α-cristobalite SiO$_{2}$(101) surface with 4.9 single silanol groups per nm², band of the O-H stretch of weakly hydrogen-bonded OH bonded to Si (the 2nd highest in wavenumber of 3 such; one mode per cell) at the reacting site after the step Hf-O-H* + HfCl4 → Hf-O-HfCl3* + HCl (earlier: HfCl4 binds at O-H and loses Cl as HCl, then H2O replaces the grafted group's Cl with OH, releasing HCl (three times)), in-plane cell area of 1.6 nm² by r2SCAN+rVV10 (remark: such values missed their lab check in r2SCAN+rVV10; the product may have lower forms; rough for a hydrogen-bonded group) → anharmonic wavenumber (Morse estimate) 3497 cm-1